{"formula": "(101)-oriented La2Sc4Ge3O2 surface", "sg": "I4/mmm, No. 139", "case": "8.4 Å thin film", "xc": "r2SCAN+rVV10", "work function [eV]": 2.72}